(0 1 0) WYB4 surface [Pbam], 5.8 Å thick layer / r2SCAN+D3(BJ) / vacuum work function: 4.31 eV
NiAgO2, (100)-oriented film, around 10 Å in thickness, indices relative to the ordered structure's axes / DFT (PBEsol) / lattice parameter a: 2.781 Å / lattice parameter b: 6.214 Å / average nearest-neighbor distance ⟨d_NN⟩: 1.898 Å / thickness between the outermost atoms: 8.869 Å
Zn3CdSTe3 [Pmm2], neutral Cd vacancy, 32-atom supercell, elemental reference states / r2SCAN+SOC (remark: doubtful: it includes the strain energy of another functional's geometry) / energy of formation: 2.28 eV
AuCu3Ag2I8 [C2] / OFR2 / density of states N(E) averaged over approximately E_F ± 0.4 eV: 0.780 states/eV per atom
Pt2MnSe6 [C2/m], freestanding sheet, number of layers: 2 / DFT-LDA / ionization energy: 5.45 eV
GaZn2Cu8Ge [P-1] / DFT (PBEsol) / density of states N(E) averaged over approximately E_F ± 0.4 eV: 0.267 states/eV per atom / mixing energy relative to Cu4ZnGa and Cu4ZnGe in the C2/m structure: 0.099 meV per atom
MgHf2Zr [P4mm], Ca substituting for Mg, 1 in 9 / TM / density of states N(E) averaged over approximately E_F ± 0.4 eV: 0.949 states/eV per atom
Ti3SiC, (001)-oriented film, slab thickness of about 12 Å, indexed in the ordered cell, Ti atoms nearest the surface replaced with Nb / DFT (PBEsol) / vacuum work function: 4.07 eV
delafossite AlCuO2 [R-3m], W atom occupying a Cu lattice site, site fraction 1/16 / DFT (r2SCAN) / cell spin magnetic moment: 5 Bohr magnetons
PdAsS [P213], P atom occupying a S lattice site, site fraction 1/8 / DFT (PBEsol) / density of states N(E) averaged over approximately E_F ± 0.4 eV: 0.427 states/eV per atom
Ca3Ga4Si2 [C2/m], (110) surface, 7.8 Å film / DFT-LDA / vacuum work function: 4.15 eV
Sc4Rh3Cu [P4/mmm] / hybrid DFT (HSE06) (remark: doubtful: it includes the strain energy of another functional's geometry) / E_f: -1.01 eV/atom
CdPb2SeTe2 [P-3m1], neutral Cd antisite on the Pb site, 24-atom supercell, elemental reference states / DFT (r2SCAN) / energy of formation: 0.28 eV
(11-20) Sn8AgAu6 surface [R-3], 8.1 Å thick layer / DFT (r2SCAN) / surface energy σ: 0.55 J m⁻²
SnBaO3 [R-3c] / DFT (PBEsol) / density: 7.186 g/cm³ / average nearest-neighbor distance ⟨d_NN⟩: 2.226 Å / lattice parameter a: 5.836 Å / lattice parameter c: 14.29 Å / average bond length from Ba to its 3 closest atoms: 2.877 Å; vs observed: SnBaO3 (cubic perovskite, Pm-3m): density 7.23 g/cm³ (calculated from measured lattice constant)
Y3AlO [Pm-3m], neutral Al-on-Y antisite, 40-atom cell / vdW-DF3-opt2 / density of states N(E) averaged over approximately E_F ± 0.4 eV: 0.576 states/eV per atom